DFT results

portlandite CaH<sub>2</sub>O<sub>2</sub>, free-standing 2D crystal, 1 layer / LDA / electron affinity (EA) 0.67 eV
Ag2O, (111) film, about 11 Å thick / r2SCAN / electron affinity (EA) 4.47 eV
CdHgSTe (P3m1, no. 156), (11-20) slab, 4.4 Å film / PBE / electron affinity (EA) 3.68 eV
Pb2SSe (P3m1), (11-20) surface, 8.4 Å film / HSE06 / electron affinity (EA) 3.43 eV
beta-Si3N4 (P63/m), (0001) surface, 4.4 Å film / vdW-DF-cx / electron affinity (EA) 4.65 eV; vs experiment: Si3N4 (amorphous): electron affinity 2.1 eV
2H beta-GaSe, free-standing 2D crystal, 2 layers / PBEsol+D3(BJ)+SOC / electron affinity (EA) 4.03 eV; vs experiment: GaSe (phase not stated): electron affinity 3.35 eV
rhombohedral BiI<sub>3</sub> (R-3, no. 148), free-standing 2D crystal, 1 layer / PBE+D3(BJ) / electron affinity (EA) 3.89 eV
SnSi<sub>2</sub> (Imma, no. 74), (100) slab, 8.1 Å film, hydrogen-capped / vdW-DF / electron affinity (EA) 3.80 eV
wurtzite InSb, (11-20) slab, 9.4 Å film / LDA / electron affinity (EA) 3.95 eV; vs experiment: InSb (zincblende, F-43m): electron affinity 4.59 eV (298 K)
zircon (ZrSiO<sub>4</sub>), (110) slab, 7.0 Å film / PBE / electron affinity (EA) 3.58 eV
MgScGaO4 (R3m), (11-20) surface, 6.7 Å film / PBE / electron affinity (EA) 2.77 eV
Sr<sub>2</sub>CuO<sub>3</sub> (Immm, no. 71), (010) slab, 8.0 Å film / PBE / electron affinity (EA) 3.03 eV
Ba<sub>2</sub>CaB<sub>2</sub>O<sub>6</sub> (C2/m, no. 12), (100) slab, 4.2 Å film / PBEsol / electron affinity (EA) 1.41 eV
In<sub>2</sub>GaP<sub>3</sub> (I-4m2, no. 119), (100) slab, 8.1 Å film / HSE06@PBE / electron affinity (EA) 3.75 eV
Ga2Al3As4Sb (R3m), (11-20) surface, 6.1 Å film / PBEsol / electron affinity (EA) 4.98 eV
Sb2Te3 (R-3m), sheet, 1 layer / r2SCAN+rVV10 / electron affinity (EA) 4.09 eV
NaBiCl<sub>4</sub> (C2/m, no. 12), free-standing 2D crystal, 1 layer / PBE+D3(BJ) / electron affinity (EA) 4.72 eV
AlBN<sub>2</sub> (Pmc2<sub>1</sub>, no. 26), (010) slab, 10.1 Å film / r2SCAN / electron affinity (EA) 2.84 eV
wurtzite AlN (P63mc), (10-10) surface, 13.5 Å film / HSE06@PBE / electron affinity (EA) 2.57 eV; vs experiment: AlN (wurtzite, P63mc): electron affinity 1.9 eV (298 K)
BN (P-6m2, no. 187), free-standing 2D crystal, 3 layers / LDA / electron affinity (EA) 1.76 eV; vs experiment: BN (cubic, F-43m): electron affinity -0.3 eV
Ge5Si (Imm2), (100) surface, 8.1 Å film, hydrogen-capped / PBE / electron affinity (EA) 3.50 eV
Si<sub>2</sub>CO<sub>2</sub> (I-4m2, no. 119), free-standing 2D crystal, 3 layers / revPBE+D3(BJ) / electron affinity (EA) 4.34 eV
MoW3S8 (R3m), sheet, 1 layer / PBEsol / electron affinity (EA) 4.04 eV
SnGe<sub>4</sub>STe<sub>4</sub> (R3m, no. 160), (11-20) slab, 8.4 Å film / SCAN / electron affinity (EA) 4.10 eV